Simulation summary

ordered PbHf0.5Zr0.5O3 in I4mm
functional: HSE06 hybrid DFT
computed minimum vertical band gap: 3.716 eV